- Co₂PtPd (Pmmm, No. 47): DFT-PBEsol density of states within about 0.2 eV of the Fermi level 1.156 states/eV per atom, mean Fermi velocity 3.114 10⁵ m/s, spin polarisation near the Fermi level -68.66 %, largest spin moment on one atom 1.872 μB